Calculations on the (10-10) facet of WZ gallium(III) arsenide (d_slab = 13.7 Å) with RPBE+D3 yield an IP of 4.7 eV. Measurements on GaAs (F-43m) find an ionisation energy of 5.4 eV (clean surface prepared in UHV, approximate).
Calculations on a 2D slab of Ga6Se3TeS2 with PBE+D4 yield an IP of 5.8 eV.